First-principles data

Na2ZnFeF6 (Amm2), superlattice, 2/2 stacking
functional: PBEsol
mass per unit volume: 4.061 g cm⁻³
average nearest-neighbor distance: 2.097 Å
unit-cell parameter a: 14.91 Å
lattice parameter b: 3.011 Å
c: 10.25 Å
average distance from Zn to its 6 nearest neighbors: 2.041 Å

Pt2TeSeS2 (P3m1), superlattice, 1/1 stacking
functional: r²SCAN+D3(BJ)
mass per unit volume: 9.066 g cm⁻³
average nearest-neighbor distance: 2.489 Å
unit-cell parameter a: 3.732 Å
c: 10.03 Å
average distance from Se to its 3 nearest neighbors: 2.507 Å
average distance from Te to its 3 nearest neighbors: 2.603 Å

Pt10SnPb (Pmmm), 1 + 1 superlattice
functional: r2SCAN
mass per unit volume: 19.40 g cm⁻³
average nearest-neighbor distance: 2.803 Å
unit-cell parameter a: 3.976 Å
lattice parameter b: 4.071 Å
c: 12.04 Å
average distance from Sn to its 12 nearest neighbors: 2.823 Å

SnGeO4 (I-4m2), 1 + 1 superlattice
functional: PBEsol
mass per unit volume: 5.804 g cm⁻³
average nearest-neighbor distance: 1.925 Å
unit-cell parameter a: 3.876 Å
c: 9.725 Å
average distance from Sn to its 6 nearest neighbors: 2.042 Å
average distance from Ge to its 6 nearest neighbors: 1.934 Å

AgGa3P2Se2 (P-4m2)
functional: HSE06
mass per unit volume: 4.931 g cm⁻³
average nearest-neighbor distance: 2.419 Å
unit-cell parameter a: 3.901 Å
c: 11.88 Å
average distance from P to its 4 nearest neighbors: 2.371 Å

Mo2FeCoIr4 (Pmmm), superlattice, 2/2 stacking
functional: r2SCAN
mass per unit volume: 16.56 g cm⁻³
average nearest-neighbor distance: 2.654 Å
unit-cell parameter a: 3.751 Å
lattice parameter b: 3.790 Å
c: 15.18 Å
average distance from Fe to its 12 nearest neighbors: 2.667 Å

Al2Ga2N2PAs (Cm), superlattice, 2/2 stacking
functional: r2SCAN
mass per unit volume: 4.361 g cm⁻³
average nearest-neighbor distance: 2.075 Å
unit-cell parameter a: 9.956 Å
lattice parameter b: 7.089 Å
c: 7.064 Å
angle β between the conventional lattice vectors a and c: 90.05 deg

LaLuO3 (P2/m), 1 + 1 superlattice
functional: HSE06
mass per unit volume: 8.180 g cm⁻³
average nearest-neighbor distance: 2.276 Å
unit-cell parameter a: 5.990 Å
lattice parameter b: 3.791 Å
c: 6.473 Å
angle β between the conventional lattice vectors a and c: 91.33 deg

SnSeS (I2_12_12_1), superlattice, 1/1 stacking
functional: HSE06
mass per unit volume: 4.010 g cm⁻³
average nearest-neighbor distance: 2.450 Å
unit-cell parameter a: 6.044 Å
c: 10.05 Å
average distance from S to its 2 nearest neighbors: 2.410 Å
average distance from Se to its 2 nearest neighbors: 2.531 Å

Ti2HfTaC2N2 (Cm), superlattice, 1/1 stacking
functional: r2SCAN
mass per unit volume: 9.877 g cm⁻³
average nearest-neighbor distance: 2.164 Å
unit-cell parameter a: 10.29 Å
lattice parameter b: 3.116 Å
c: 5.405 Å
angle β between the conventional lattice vectors a and c: 100.1 deg

AgCuAl2Se2Te2 (C2)
functional: HSE06
mass per unit volume: 5.064 g cm⁻³
average nearest-neighbor distance: 2.509 Å
unit-cell parameter a: 8.493 Å
lattice parameter b: 11.54 Å
c: 5.975 Å
angle β between the conventional lattice vectors a and c: 134.3 deg

Ba2AlGaSn2H2 (P3m1), 1 + 1 superlattice
functional: HSE06
mass per unit volume: 5.226 g cm⁻³
average nearest-neighbor distance: 2.216 Å
unit-cell parameter a: 4.575 Å
c: 10.71 Å
average Al nearest-neighbor distance: 1.726 Å
average Ga nearest-neighbor distance: 1.726 Å

LuScNi2Al4 (C2/m), superlattice, 2/2 stacking
functional: r2SCAN
mass per unit volume: 5.678 g cm⁻³
average nearest-neighbor distance: 2.486 Å
unit-cell parameter a: 9.650 Å
lattice parameter b: 4.018 Å
c: 13.43 Å
angle β between the conventional lattice vectors a and c: 90.02 deg

La4MgAgPb2 (P4/nmm), superlattice, 2/2 stacking
functional: r2SCAN
mass per unit volume: 7.420 g cm⁻³
average nearest-neighbor distance: 3.408 Å
unit-cell parameter a: 5.595 Å
c: 15.76 Å
average distance from Ag to its 8 nearest neighbors: 3.399 Å
average distance from Mg to its 8 nearest neighbors: 3.444 Å

BaSrCaSnO (Pmmm), 3 + 3 superlattice
functional: r2SCAN
mass per unit volume: 4.782 g cm⁻³
average nearest-neighbor distance: 2.760 Å
unit-cell parameter a: 5.165 Å
lattice parameter b: 5.301 Å
c: 15.21 Å
average distance from Sr to its 2 nearest neighbors: 2.632 Å

Ga2AsP (Pmc2_1), superlattice, 1/1 stacking
functional: HSE06
mass per unit volume: 4.710 g cm⁻³
average nearest-neighbor distance: 2.389 Å
unit-cell parameter a: 3.930 Å
lattice parameter b: 6.803 Å
c: 6.470 Å
average distance from P to its 4 nearest neighbors: 2.377 Å

Ti4InPb (Amm2), superlattice, 1/1 stacking
functional: r2SCAN
mass per unit volume: 7.553 g cm⁻³
average nearest-neighbor distance: 2.888 Å
unit-cell parameter a: 4.290 Å
lattice parameter b: 3.900 Å
c: 13.49 Å
average distance from Pb to its 10 nearest neighbors: 2.968 Å

Cu3Ni3Li2 (R-3m), 2 + 2 superlattice
functional: r2SCAN
mass per unit volume: 7.159 g cm⁻³
average nearest-neighbor distance: 2.462 Å
unit-cell parameter a: 4.994 Å
c: 24.52 Å
average distance from Cu to its 12 nearest neighbors: 2.513 Å
average distance from Ni to its 12 nearest neighbors: 2.486 Å

Zr2Sc2Co3Ga (P4mm), superlattice, 2/2 stacking
functional: PBEsol
mass per unit volume: 6.777 g cm⁻³
average nearest-neighbor distance: 2.708 Å
unit-cell parameter a: 3.130 Å
c: 12.98 Å
average distance from Sc to its 13 nearest neighbors: 2.879 Å
average distance from Zr to its 13 nearest neighbors: 2.899 Å

Li2Au2SeS (Amm2), superlattice, 1/1 stacking
functional: HSE06
mass per unit volume: 5.994 g cm⁻³
average nearest-neighbor distance: 2.392 Å
unit-cell parameter a: 5.844 Å
lattice parameter b: 4.623 Å
c: 10.64 Å
average distance from Se to its 4 nearest neighbors: 2.464 Å

Ti2TaNbC3 (P2_1/m), superlattice, 2/2 stacking
functional: r2SCAN
mass per unit volume: 8.009 g cm⁻³
average nearest-neighbor distance: 2.131 Å
unit-cell parameter a: 5.371 Å
lattice parameter b: 3.116 Å
c: 10.20 Å
angle β between the conventional lattice vectors a and c: 99.73 deg

CoGe (Pnma)
functional: r2SCAN
mass per unit volume: 8.514 g cm⁻³
average nearest-neighbor distance: 2.325 Å
unit-cell parameter a: 5.351 Å
lattice parameter b: 3.149 Å
c: 6.091 Å
average distance from Co to its 10 nearest neighbors: 2.562 Å
experiment: CoGe (Ni3Sn4 type, C2/m): density 8.24 g/cm³ (pycnometric)

Cr2HfZrTa2C6 (Pmn21), 2 + 2 superlattice
functional: PBEsol
remark: not the ground state
mass per unit volume: 10.38 g cm⁻³
average nearest-neighbor distance: 2.166 Å
unit-cell parameter a: 3.138 Å
lattice parameter b: 8.922 Å
c: 9.228 Å
average distance from Zr to its 6 nearest neighbors: 2.256 Å

VFe2NiPt (P2/m), superlattice, 1/1 stacking
functional: PBEsol
remark: doubtful
mass per unit volume: 11.43 g cm⁻³
average nearest-neighbor distance: 2.501 Å
unit-cell parameter a: 5.751 Å
lattice parameter b: 3.598 Å
c: 5.851 Å
angle β between the conventional lattice vectors a and c: 91.62 deg

TiCrMo2C2N2 (P3m1), superlattice, 1/1 stacking
functional: PBEsol
mass per unit volume: 7.529 g cm⁻³
average nearest-neighbor distance: 2.101 Å
unit-cell parameter a: 2.817 Å
c: 11.03 Å
average distance from Cr to its 6 nearest neighbors: 2.040 Å
average distance from Ti to its 6 nearest neighbors: 2.156 Å

MgSnSe2 (P4/nmm), superlattice, 2/2 stacking
functional: PBEsol
mass per unit volume: 5.248 g cm⁻³
average nearest-neighbor distance: 2.724 Å
unit-cell parameter a: 4.089 Å
c: 11.39 Å
average distance from Sn to its 6 nearest neighbors: 2.934 Å
average distance from Mg to its 6 nearest neighbors: 2.822 Å

Mg2SnGeO6 (C2/m), superlattice, 1/1 stacking
functional: r2SCAN
mass per unit volume: 5.585 g cm⁻³
average nearest-neighbor distance: 1.980 Å
unit-cell parameter a: 9.556 Å
lattice parameter b: 2.908 Å
c: 7.209 Å
angle β between the conventional lattice vectors a and c: 94.12 deg

MgAl2Se2S2 (C2), superlattice, 1/1 stacking
functional: HSE06
mass per unit volume: 2.992 g cm⁻³
average nearest-neighbor distance: 2.326 Å
unit-cell parameter a: 7.909 Å
lattice parameter b: 10.41 Å
c: 5.598 Å
angle β between the conventional lattice vectors a and c: 133.7 deg

Mg2Au4AlGa (P-6m2), superlattice, 2/2 stacking
functional: r2SCAN
mass per unit volume: 10.80 g cm⁻³
average nearest-neighbor distance: 2.700 Å
unit-cell parameter a: 4.376 Å
c: 17.31 Å
average distance from Ga to its 6 nearest neighbors: 2.646 Å
average distance from Al to its 6 nearest neighbors: 2.634 Å

SrCaMgH6 (P-3m1), 2 + 2 superlattice
functional: HSE06
mass per unit volume: 2.601 g cm⁻³
average nearest-neighbor distance: 2.042 Å
unit-cell parameter a: 5.376 Å
c: 8.063 Å
average distance from Sr to its 12 nearest neighbors: 2.616 Å
average distance from Ca to its 12 nearest neighbors: 2.548 Å

Rb2AgAuC4 (Pmmm), 1 + 1 superlattice
functional: HSE06
mass per unit volume: 3.858 g cm⁻³
average nearest-neighbor distance: 1.959 Å
unit-cell parameter a: 5.180 Å
lattice parameter b: 5.276 Å
c: 8.250 Å
average distance from Au to its 2 nearest neighbors: 1.972 Å

BaSrZr2As4 (P-6m2), superlattice, 1/1 stacking
functional: r2SCAN
mass per unit volume: 5.670 g cm⁻³
average nearest-neighbor distance: 2.876 Å
unit-cell parameter a: 4.061 Å
c: 14.50 Å
average distance from Ba to its 6 nearest neighbors: 3.235 Å
average distance from Sr to its 6 nearest neighbors: 3.108 Å